Simulation summary

Formula & Functional & Remark & Wad (unrelaxed) [J/m^2] & Interfacial spacing [Å] & Work function Φ of the contact [eV] & ΔE_vac on adding the sheet [eV] \\
\hline
NbSe2/MoSSe monolayer (Se side down) & r2SCAN+rVV10 & - & 0.310 & 3.421 & 5.755 & 0.359 \\
Cu(111)/ZrSe2 monolayer & r2SCAN+rVV10 & - & 1.045 & 2.344 & 4.909 & 0.066 \\
WSi2(110)/MoSe2 monolayer & r2SCAN+rVV10 & - & 0.872 & 2.737 & 4.264 & 0.133 \\
As(0001)/SnS monolayer & r2SCAN+rVV10 & - & 0.337 & 3.175 & 4.352 & -0.107 \\
Cu(111)/MoSi2N4 monolayer & r2SCAN+rVV10 & - & 0.429 & 3.18 & 4.958 & -0.847 \\
Ru(10-11)/HfS2 monolayer & r2SCAN+rVV10 & - & 1.809 & 1.905 & 5.055 & 0.031 \\
Ag(110)/phosphorene monolayer & r2SCAN+rVV10 & - & 0.969 & 2.479 & 4.181 & 0.254 \\
Td-MoTe2/α-In2Se3 monolayer (tetrahedral In down) & r2SCAN+rVV10 & - & 0.247 & 3.35 & 4.711 & 1.378 \\
Ti(0001)/arsenene monolayer & r2SCAN+rVV10 & the sheet didn't stay whole & 4.395 & 1.925 & 4.570 & -0.119 \\
Ti(11-20)/Bi2Te3 monolayer & r2SCAN+rVV10 & the sheet didn't stay whole & 4.526 & 1.31 & 3.356 & 1.182 \\
monolayer PtS2 on PtTe2 & r2SCAN+rVV10 & - & 0.270 & 3.352 & 4.386 & 0.442 \\
Ti(10-11)/WSSe monolayer (Se side down) & r2SCAN+rVV10 & - & 1.686 & 2.153 & 4.045 & 0.777 \\
TaN(110)/WSi2N4 monolayer & r2SCAN+rVV10 & the sheet didn't stay whole & 1.427 & 2.507 & 4.211 & -0.778 \\
Bi(0001)/WSe2 monolayer & r2SCAN+rVV10 & - & 0.274 & 3.449 & 4.011 & -0.079 \\
NiAl(110)/antimonene monolayer & r2SCAN+rVV10 & - & 1.139 & 2.423 & 4.893 & -0.665 \\
TiTe2/InSe monolayer & r2SCAN+rVV10 & - & 0.228 & 3.58 & 5.019 & -0.046 \\
CoSi2(111)/WSe2 monolayer & r2SCAN+rVV10 & - & 0.378 & 3.199 & 5.282 & -0.322 \\
Ag(110)/WSSe monolayer (Se side down) & r2SCAN+rVV10 & - & 0.668 & 2.664 & 4.158 & 0.470 \\
Pd(111)/WSi2N4 monolayer & r2SCAN+rVV10 & - & 0.637 & 2.764 & 5.301 & -1.125 \\
Td-WTe2/ZrS3 monolayer & r2SCAN+rVV10 & - & 0.275 & 3.371 & 4.592 & 0.249 \\
PdBi2/Sb2Te3 monolayer & r2SCAN+rVV10 & - & 0.373 & 3.391 & 3.831 & 0.396 \\
As(0001)/Bi2Se3 monolayer & r2SCAN+rVV10 & - & 0.273 & 3.259 & 4.251 & 0.451 \\
monolayer WSe2 on W(110) & r2SCAN+rVV10 & - & 1.206 & 2.559 & 4.955 & -0.779 \\
ZrC(100)/Sb2Te3 monolayer & r2SCAN+rVV10 & - & 0.595 & 3.012 & 3.989 & 0.270 \\